| Formula | Space group | System | Method | Remark | Result | experiment |
|---|---|---|---|---|---|---|
| Mn₂P₂S₃Se₃ | No. 146 | (0001) plane strained biaxially by +3% | GGA-PBE | - | magnetic moment 0.00 μB per atom | - |
| potassium chloropalladite | No. 123 | (001) plane strained biaxially by +1.5% | r²SCAN | without LO-TO splitting | highest zone-center phonon 320 cm⁻¹ | unstrained K2PdCl4 (P4/mmm): highest zone-centre phonon 336 cm⁻¹ (vibrational spectroscopy) |